First-principles data

crystal & symmetry & system & method & result \\
\hline
LuScAl2O6 & R32 & - & SevenNet-0 (machine-learned potential) & minimum optical phonon frequency ω$_{min}$ at the Γ point (imaginary modes negative) -197.8 cm-1 \\
Co2FeCd & Fm-3m & - & LDA (VWN) & N(E) within ~0.2 eV of E$_F$ 0.959 states/eV per atom; mean Fermi velocity ⟨v$_F$⟩ 2.572 10⁵ m/s; spin polarisation near the Fermi level -57.49 %; largest atomic spin magnetic moment 2.742 Bohr magnetons \\
lanthanum titanium manganese oxide La$_2$TiMnO$_6$ & Fm-3m & - & DFT-r2SCAN & N(E) within ~0.2 eV of E$_F$ 0.278 states/eV per atom; spin polarisation near the Fermi level -96.00 %; largest atomic spin magnetic moment 1.483 Bohr magnetons \\
ZnHgSeTe & P3m1 & +3% biaxial strain in the (11-20) plane & DFT-PBEsol & lattice constant a 4.379 Å; length of lattice vector c 7.272 Å; mass per unit volume 6.689 g/cm³; mean nearest-neighbour distance 2.575 Å; d$_{min}$(Zn–first shell) 2.477 Å; longest Zn–X distance (X = first-shell neighbor) 2.681 Å \\
lanthanum lutetium tantalum oxide LaLuTa$_2$O$_8$ & C2 & -3.6% biaxial strain in the (100) plane & DFT (LDA) & calculated band gap 3.78 eV \\
CdSiSe$_2$ & P-6m2 & -3% uniaxial strain along [0001] & rev-vdW-DF2 & calculated band gap 0.00 eV \\
SiGe & R3m & +1.6% biaxial strain in the (0001) plane & Tersoff (force field) & strain-induced change in total energy 6.610 meV per atom; average in-plane stress (tensile positive) 3.045 GPa \\
SnPbO$_2$S & P4/mmm & - & SevenNet-l3i5 (machine-learned potential) & bulk modulus 96 GPa \\